DFT results

DFT-PBEsol predicts that La$_2$TaSbO$_8$ (space group C2, No. 5) has a volume per atom of 13.7 A^3/atom.